First-principles data

FeSb$_{2}$Se$_{4}$ in C2/m
functional: r²SCAN+rVV10
nearest neighbours (Fe–Se): 2.54 Å
nearest neighbours (Sb–Se): 2.63 Å

H$_{6}$Si$_{2}$O in P2$_{1}$2$_{1}$2$_{1}$
functional: r²SCAN+rVV10
nearest neighbours (H–Si): 1.48 Å
nearest neighbours (Si–O): 1.64 Å

SrSnO$_{3}$ in C2/m
functional: r²SCAN
nearest neighbours (Sn–O): 2.00 Å
nearest neighbours (Sr–O): 2.39 Å

Fe2Ni8Sn in C2/m
functional: r²SCAN
nearest neighbours (Ni–Ni): 2.42 Å
nearest neighbours (Fe–Ni): 2.43 Å
nearest neighbours (Ni–Sn): 2.57 Å

CaEu2TaO6 in P21/c
functional: r²SCAN
nearest neighbours (Ta–O): 1.99 Å
nearest neighbours (Ca–O): 2.29 Å
nearest neighbours (Eu–O): 2.35 Å

Hf$_{2}$Ru$_{3}$Sb$_{2}$ in R3m
functional: r²SCAN
nearest neighbours (Ru–Sb): 2.69 Å
nearest neighbours (Hf–Ru): 2.70 Å

Ba$_{3}$EuIr$_{2}$O$_{9}$ in C2/c
functional: r²SCAN
nearest neighbours (Ir–O): 1.94 Å
nearest neighbours (Eu–O): 2.25 Å
nearest neighbours (Ba–O): 2.82 Å

Mg$_{2}$AgIn$_{8}$ in P4/mmm
functional: r²SCAN
nearest neighbours (Ag–In): 2.90 Å
nearest neighbours (In–In): 3.19 Å
nearest neighbours (Mg–In): 3.21 Å

RbK2As in Fm-3m
functional: r²SCAN+rVV10
nearest neighbours (K–As): 3.49 Å
nearest neighbours (Rb–K): 3.49 Å

TaMnPt$_{2}$ in I4/mmm
functional: r²SCAN
nearest neighbours (Pt–Pt): 2.78 Å
nearest neighbours (Ta–Mn): 2.78 Å

Na$_{6}$NiI$_{8}$ in Fm-3m
functional: r²SCAN+U+rVV10
nearest neighbours (Ni–I): 2.84 Å
nearest neighbours (Na–I): 3.16 Å

Zr$_{6}$SnSb$_{2}$ in P-62m
functional: r²SCAN
nearest neighbours (Zr–Sn): 2.82 Å
nearest neighbours (Zr–Sb): 2.90 Å

Ba$_{4}$Mn$_{3}$PuO$_{12}$ in C2/m
functional: r²SCAN+U
nearest neighbours (Mn–O): 1.86 Å
nearest neighbours (Pu–O): 2.17 Å
nearest neighbours (Ba–O): 2.78 Å

Rb$_{4}$Pa$_{3}$Si$_{4}$O$_{17}$ in C2/m
functional: r²SCAN
nearest neighbours (Si–O): 1.62 Å
nearest neighbours (Pa–O): 2.12 Å
nearest neighbours (Rb–O): 3.02 Å

Cr$_{3}$CoIr$_{12}$ in P4/mmm
functional: r²SCAN
nearest neighbours (Co–Ir): 2.68 Å
nearest neighbours (Ir–Ir): 2.68 Å
nearest neighbours (Cr–Ir): 2.69 Å

C$_{12}$H$_{28}$Cd$_{3}$N$_{30}$O$_{2}$ in C2
functional: r²SCAN+rVV10
nearest neighbours (O–H): 0.98 Å
nearest neighbours (N–H): 1.01 Å
nearest neighbours (C–N): 1.31 Å
nearest neighbours (Cd–O): 2.23 Å
nearest neighbours (Cd–N): 2.30 Å

Zr$_{8}$C$_{3}$As$_{2}$N$_{3}$ in P-3m1
functional: r²SCAN
nearest neighbours (Zr–C): 2.28 Å
nearest neighbours (Zr–N): 2.31 Å
nearest neighbours (Zr–As): 2.72 Å

CeCl2F in C2/c, #15
functional: r²SCAN+U
nearest neighbours (Ce–F): 2.27 Å
nearest neighbours (Ce–Cl): 2.93 Å

VCrP in Ima2
functional: r²SCAN
nearest neighbours (Cr–P): 2.26 Å
nearest neighbours (V–P): 2.42 Å

BaSnS$_{3}$ in C2/c
functional: r²SCAN+rVV10
nearest neighbours (Sn–S): 2.50 Å
nearest neighbours (Ba–S): 3.16 Å

EuYbH$_{2}$Br$_{2}$ in P4mm
functional: r²SCAN
nearest neighbours (Yb–H): 2.33 Å
nearest neighbours (Eu–H): 2.41 Å
nearest neighbours (Yb–Br): 3.06 Å
nearest neighbours (Eu–Br): 3.09 Å

ScZrPd$_{2}$ in P4/mmm
functional: r²SCAN
nearest neighbours (Sc–Pd): 2.82 Å
nearest neighbours (Zr–Pd): 2.93 Å

MgRh$_{2}$P$_{2}$ in I4/mmm
functional: r²SCAN
nearest neighbours (P–P): 2.13 Å
nearest neighbours (Rh–P): 2.35 Å
nearest neighbours (Mg–P): 3.03 Å

CrFePd4 in P4/mmm
functional: r²SCAN
nearest neighbours (Fe–Pd): 2.63 Å
nearest neighbours (Cr–Pd): 2.68 Å

In2UCl4F2 in C2/m
functional: r²SCAN+rVV10
nearest neighbours (U–F): 2.09 Å
nearest neighbours (U–Cl): 2.67 Å
nearest neighbours (In–F): 2.68 Å

Li$_{2}$Tl$_{2}$NiF$_{6}$ in R-3m
functional: r²SCAN+U
nearest neighbours (Li–F): 1.78 Å
nearest neighbours (Ni–F): 2.02 Å
nearest neighbours (Tl–F): 2.72 Å

MgPd$_{7}$Cu$_{4}$ in P-1
functional: r²SCAN
nearest neighbours (Pd–Cu): 2.61 Å
nearest neighbours (Mg–Pd): 2.67 Å

CaTaIr$_{2}$ in P4/mmm
functional: r²SCAN
nearest neighbours (Ta–Ir): 2.68 Å
nearest neighbours (Ca–Ca): 3.13 Å

Sc$_{5}$Si$_{2}$S$_{2}$ in Cmce
functional: r²SCAN
nearest neighbours (Si–Si): 2.49 Å
nearest neighbours (Sc–S): 2.68 Å

LaYCo$_{4}$ in Pmmm
functional: r²SCAN
nearest neighbours (Co–Co): 2.24 Å
nearest neighbours (Y–Co): 3.08 Å
nearest neighbours (La–Co): 3.09 Å

BaCo$_{2}$(AsO$_{4}$)$_{2}$ in R-3
functional: r²SCAN+U
nearest neighbours (As–O): 1.66 Å
nearest neighbours (Co–O): 2.08 Å
nearest neighbours (Ba–O): 2.94 Å

LaAcInN3 in P21/m
functional: r²SCAN
nearest neighbours (In–N): 2.19 Å
nearest neighbours (La–N): 2.48 Å
nearest neighbours (Ac–N): 2.73 Å